{"compound": "Hf(NMe2)4 adsorbed on bare β-Si3N4(10-10)", "system": "coverage 0.76 per nm², intact", "method": "r2SCAN+rVV10", "remark": "at best metastable, as a reacted form is lower in r2SCAN+rVV10; a bond of the surface opens", "shortest Hf-N bond length between adsorbate and surface [Å]": 2.57, "shortest N-Si bond length between adsorbate and surface [Å]": 1.84, "largest change in Hf-N bond length on adsorption [Å]": 0.212, "largest change in C-N bond length on adsorption [Å]": 0.051, "largest change in C-H bond length on adsorption [Å]": 0.016}
{"compound": "Hf(HI)NI3 on the mixed hafnium/nitrogen-terminated HfN (100) surface", "method": "rev-vdW-DF2", "minimum adsorbate–surface Hf–N distance [Å]": 2.22, "d_min(Hf_ads-Hf_surf) [Å]": 3.03, "minimum adsorbate–surface I–Hf distance [Å]": 2.95, "minimum adsorbate–surface N–Hf distance [Å]": 1.98, "max. Hf-I bond length (adsorbate) [Å]": 3.16, "adsorbate I–H bond length [Å]": 1.65}